DFT results

orthorhombic Ca3Pd3Au [#63], 197Au Mössbauer resonance | DFT (r2SCAN) | electric quadrupole splitting at the gold nucleus: 3.08 mm/s | main component V_zz of the EFG tensor at Au: 28.3 ×10²¹ V/m² | asymmetry parameter η of the Au EFG tensor: 0.41
orthorhombic Y2Au2Sn3 [#63], 197Au Mössbauer resonance | DFT (r2SCAN) | electric quadrupole splitting at the gold nucleus: 1.97 mm/s | main component V_zz of the EFG tensor at Au: 18.5 ×10²¹ V/m² | asymmetry parameter η of the Au EFG tensor: 0.21
rhombohedral TlIrF6 [#148], 193Ir Mössbauer resonance | DFT (r2SCAN) | electric quadrupole splitting at the iridium nucleus: 6.21 mm/s | main component V_zz of the EFG tensor at Ir: 40.2 ×10²¹ V/m² | asymmetry parameter η of the Ir EFG tensor: 0.09
tetragonal CaAu2Ga2 [#139], 197Au Mössbauer resonance | DFT (r2SCAN) | electric quadrupole splitting at the gold nucleus: -1.20 mm/s | main component V_zz of the EFG tensor at Au: -11.3 ×10²¹ V/m² | asymmetry parameter η of the Au EFG tensor: 0.00